Compound	Space group	Functional	Remark	Energy difference ΔE with respect to the fluorite structure [meV/atom]
rutile HfO2	No. 136	WC	doubtful: it includes the strain energy of another functional's geometry	-10.70
rutile-type ZrO2	-	rigid-ion Morse (force field)	-	-84.21